interstitial O at the 31° (-5 -3 4)/(-3 2 1) asymmetric grain boundary in θ-CuAl2, site ranked 3 of 88 from the most stable by a learned potential, 0.91 solute atoms per nm² | PBEsol (remark: not checked against measurements) | energy of segregation from the most favourable site in bulk CuAl2 (negative if exothermic): 0.04 eV